Computed values

At the r²SCAN level, TaVSi2 (P2/m) (remark: doubtful: the average over energy may be far from the value at the Fermi level itself, and can even change the other way) shows a DOS near E<sub>F</sub> (about ±0.2 eV) of 0.578 states/eV per atom.
According to WC, HfV<sub>2</sub>C (hafnium vanadium carbide) (#65) (keeping the HfTi<sub>2</sub>C lattice) has a DOS near E<sub>F</sub> (about ±0.2 eV) of 1.173 states/eV per atom, a mean Fermi velocity ⟨v<sub>F</sub>⟩ of 1.862 10⁵ m/s and a largest on-site spin moment of 0.004 Bohr magnetons.
According to r²SCAN-L, BaPt<sub>4</sub>Cd intermetallic (#216) has a DOS near E<sub>F</sub> (about ±0.2 eV) of 0.731 states/eV per atom.
According to r²SCAN, Ca2HfVSb4 (P2/m) (on the lattice of Ca2HfZrSb4) has a DOS near E<sub>F</sub> (about ±0.2 eV) of 0.474 states/eV per atom, a spin polarization near the Fermi level of 48.69 % and a largest on-site spin moment of 2.238 Bohr magnetons.
At the HSEsol level, Hf<sub>2</sub>Nb<sub>2</sub>CN<sub>3</sub> (#99) shows a DOS near E<sub>F</sub> (about ±0.2 eV) of 0.268 states/eV per atom.
According to LDA+SOC, CuAg<sub>8</sub> intermetallic (#139) (remark: doubtful) has a DOS near E<sub>F</sub> (about ±0.2 eV) of 0.258 states/eV per atom.
At the WC level, V2Ir3In (P4/mmm) shows a DOS near E<sub>F</sub> (about ±0.2 eV) of 0.972 states/eV per atom.
According to GGA-PBEsol, La2TeS (R3m) (remark: doubtful: the average over energy may be far from the value at the Fermi level itself, and can even change the other way) has a DOS near E<sub>F</sub> (about ±0.2 eV) of 0.238 states/eV per atom.
According to r²SCAN+SOC, Lu<sub>2</sub>PdAg intermetallic (#123) has a DOS near E<sub>F</sub> (about ±0.2 eV) of 0.620 states/eV per atom and a mean Fermi velocity ⟨v<sub>F</sub>⟩ of 6.041 10⁵ m/s.
According to HSE, Ta<sub>4</sub>Ga<sub>2</sub>CN (#164) (remark: doubtful: the k-mesh, or the interpolation on it, may be too coarse) has a DOS near E<sub>F</sub> (about ±0.2 eV) of 0.228 states/eV per atom.
At the WC level, L21 MnFe<sub>2</sub>Si (under biaxial strain of +1.6% in the (110) plane, other dimensions fixed) shows a DOS near E<sub>F</sub> (about ±0.2 eV) of 1.007 states/eV per atom, a mean Fermi velocity ⟨v<sub>F</sub>⟩ of 1.309 10⁵ m/s, a spin polarization near the Fermi level of 97.56 % and a largest on-site spin moment of 2.381 Bohr magnetons.
At the r²SCAN level, WRh2Al (P4/mmm) shows a DOS near E<sub>F</sub> (about ±0.2 eV) of 0.274 states/eV per atom, a mean Fermi velocity ⟨v<sub>F</sub>⟩ of 6.694 10⁵ m/s, a Hill shear modulus of 150.0 GPa, a Hill Young's modulus E<sub>H</sub> of 378.2 GPa, an elastic tensor component C<sub>11</sub> of 510.8 GPa and an elastic tensor component C<sub>12</sub> of 108.6 GPa.
According to r²SCAN+D3(BJ)-ATM, V<sub>3</sub>B<sub>4</sub> (vanadium boride) (#71) has a DOS near E<sub>F</sub> (about ±0.2 eV) of 0.379 states/eV per atom.
According to AM05+SOC, Nb2BC (Amm2) has a DOS near E<sub>F</sub> (about ±0.2 eV) of 0.391 states/eV per atom.
At the vdW-DF-C09 level, MnPd<sub>5</sub> intermetallic (#65) shows a DOS near E<sub>F</sub> (about ±0.2 eV) of 1.149 states/eV per atom, a spin polarization near the Fermi level of 8.93 % and a largest on-site spin moment of 3.843 Bohr magnetons.
According to GGA-PBEsol, Sn3Pb3Si2 (P3m1) (-0.5% biaxial strain in the (0001) plane) has a DOS near E<sub>F</sub> (about ±0.2 eV) of 0.249 states/eV per atom, a strain energy of 0.328 meV per atom and an average in-plane stress (tensile positive) of -0.345 GPa.